Simulation summary

We ran HSE06 hybrid DFT on Cs2AgCuBr3Cl3 (Fmm2) (remark: doubtful: it includes the strain energy of another functional's geometry) and found that its E_mix (ref. Cs2AgCuBr6 and Cs2AgCuCl6, both I4/mmm) is -1.197 meV/atom.